| Crystal | Space group | Case | Method | γ_surf [J/m²] |
|---|---|---|---|---|
| Ho5Ir3 | P63/mcm | (10-12) surface | r²SCAN | 1.1 |